Calculated properties

LiNPuS [R-3m, #166] by r2SCAN meta-GGA -> electron occupation of the 3p subshell per sulfur atom 4.9, occupied S 3p band centre relative to the VBM -2.71 eV